- CrP2 [No. 12], (1 0 0) facet, 7.1 Å thick film: r2SCAN+rVV10 density of states within about 0.2 eV of the Fermi energy 0.483 states/eV per atom
- Ni2Ca2Ge, (100)-oriented film, thickness ≈ 9 Å, indices referred to the ordered cell, Ba substituted for the outermost Ca: r2SCAN meta-GGA density of states within about 0.2 eV of the Fermi energy 0.613 states/eV per atom
- MnNbAs [No. 189], (10-10) facet, 22.3 Å thick film: HSE12s (remark: not the ground state) density of states within about 0.2 eV of the Fermi energy 0.334 states/eV per atom, spin polarisation near the Fermi level 10.31 %, maximum spin magnetic moment on a single atom 4.176 μB
- ScAu [Pm-3m]: r2SCAN+SOC density of states within about 0.2 eV of the Fermi energy 0.658 states/eV per atom, mean Fermi velocity ⟨vF⟩ 5.350 10⁵ m/s
- Y3Au4Ga2 [C2/m], (010) surface, 4.5 Å film: DFT (PBEsol) density of states within about 0.2 eV of the Fermi energy 0.891 states/eV per atom
- Pd2B [No. 58], (0 0 1) facet, 4.7 Å thick film: DFT (PBEsol) density of states within about 0.2 eV of the Fermi energy 0.457 states/eV per atom
- GaInYLa [No. 216]: r2SCAN+SOC density of states within about 0.2 eV of the Fermi energy 0.468 states/eV per atom, mean Fermi velocity ⟨vF⟩ 4.968 10⁵ m/s
- Ca4YSe5 [I4/m], (100) surface, 9.2 Å film: HSE06 hybrid DFT (remark: doubtful) density of states within about 0.2 eV of the Fermi energy 0.366 states/eV per atom
- GaAg8 [No. 139]: SG4 density of states within about 0.2 eV of the Fermi energy 0.279 states/eV per atom
- BiInAg [No. 71], (0 0 1) facet, 11.7 Å thick film: HSE06 hybrid DFT (remark: doubtful) density of states within about 0.2 eV of the Fermi energy 0.491 states/eV per atom
- TiCo2Ge [Fm-3m]: r2SCAN meta-GGA density of states within about 0.2 eV of the Fermi energy 0.206 states/eV per atom, mean Fermi velocity ⟨vF⟩ 4.288 10⁵ m/s, spin polarisation near the Fermi level 99.91 %, maximum spin magnetic moment on a single atom 1.187 μB
- AlTiLaGe2 [No. 119]: r2SCAN+SOC density of states within about 0.2 eV of the Fermi energy 0.656 states/eV per atom
- Ru3Cr [No. 59], (0 0 1) facet, 4.6 Å thick film: DFT (PBEsol) density of states within about 0.2 eV of the Fermi energy 1.306 states/eV per atom
- Co3Sc2Si [No. 194], (10-10) facet, 4.3 Å thick film: DFT (PBEsol) density of states within about 0.2 eV of the Fermi energy 1.064 states/eV per atom, maximum spin magnetic moment on a single atom 1.018 μB
- Mo4W4Nb3, (100)-oriented film, thickness ≈ 14 Å, indices referred to the ordered cell, Ta substituted for the outermost W: HSE06 hybrid DFT density of states within about 0.2 eV of the Fermi energy 0.675 states/eV per atom
- Pd8Ga2Ge [Immm], (001) surface, 11.4 Å film: r2SCAN meta-GGA density of states within about 0.2 eV of the Fermi energy 0.400 states/eV per atom
- Cu2AgNi [No. 139]: DFT (PBEsol) density of states within about 0.2 eV of the Fermi energy 0.468 states/eV per atom, mean Fermi velocity ⟨vF⟩ 5.418 10⁵ m/s, Hill-averaged shear modulus GH 52.93 GPa, Young's modulus (Voigt–Reuss–Hill average) 143.6 GPa, elastic modulus C11 205.4 GPa, elastic modulus C12 141.4 GPa
- MoTi2Ge2Si4 [No. 21], (0 0 1) facet, 6.5 Å thick film: DFT (PBEsol) density of states within about 0.2 eV of the Fermi energy 0.874 states/eV per atom
- Ti2Se [No. 12], (1 0 0) facet, 13.7 Å thick film: r2SCAN+SOC density of states within about 0.2 eV of the Fermi energy 0.927 states/eV per atom
- Al5Cu [No. 123], (1 0 1) facet, 10.9 Å thick film: r2SCAN meta-GGA (remark: doubtful) density of states within about 0.2 eV of the Fermi energy 0.347 states/eV per atom
- PtSc6Se2 [No. 189], (10-10) facet, 19.4 Å thick film: DFT (PBEsol) density of states within about 0.2 eV of the Fermi energy 1.142 states/eV per atom
- Cu2Mg2Ca [No. 139]: DFT (PBEsol) density of states within about 0.2 eV of the Fermi energy 0.480 states/eV per atom, Hill-averaged shear modulus GH 21.67 GPa, Young's modulus (Voigt–Reuss–Hill average) 57.04 GPa, elastic modulus C11 66.66 GPa, elastic modulus C12 42.46 GPa, elastic modulus C13 40.90 GPa
- ZrNi2Al5 [I4/mmm], (100) surface, 4.0 Å film: SG4 density of states within about 0.2 eV of the Fermi energy 0.841 states/eV per atom
- Ca6ZnGa [I4/mmm]: SG4 density of states within about 0.2 eV of the Fermi energy 0.788 states/eV per atom
- Fe2Sb3 [R-3c], (10-11) surface, 10.4 Å film: SCAN+rVV10 density of states within about 0.2 eV of the Fermi energy 0.612 states/eV per atom, spin polarisation near the Fermi level -20.50 %, maximum spin magnetic moment on a single atom 2.581 μB
- AlAu [No. 62], (1 0 0) facet, 9.3 Å thick film: rVV10 (remark: doubtful) density of states within about 0.2 eV of the Fermi energy 0.470 states/eV per atom
- VO2 [No. 87], (1 0 0) facet, 5.0 Å thick film: DFT (PBEsol) density of states within about 0.2 eV of the Fermi energy 0.505 states/eV per atom, spin polarisation near the Fermi level 96.13 %, maximum spin magnetic moment on a single atom 1.120 μB
- PdMoHf2 [No. 123], (1 1 0) facet, 4.7 Å thick film: r2SCAN meta-GGA density of states within about 0.2 eV of the Fermi energy 1.105 states/eV per atom
- MoV4 [No. 166], (0001) facet, 13.0 Å thick film: HSE12s density of states within about 0.2 eV of the Fermi energy 1.046 states/eV per atom
- Au2Ti [No. 139], (1 0 1) facet, 6.3 Å thick film: r2SCAN meta-GGA density of states within about 0.2 eV of the Fermi energy 0.730 states/eV per atom, spin polarisation near the Fermi level 27.16 %, maximum spin magnetic moment on a single atom 0.830 μB
- BiInO2, (10-10)-oriented film, thickness ≈ 9 Å, indices referred to the ordered cell, Sb substituted for the outermost Bi: DFT (PBEsol) (remark: doubtful) density of states within about 0.2 eV of the Fermi energy 0.216 states/eV per atom
- Al2GaAuLa [No. 44]: SCAN+rVV10 density of states within about 0.2 eV of the Fermi energy 0.244 states/eV per atom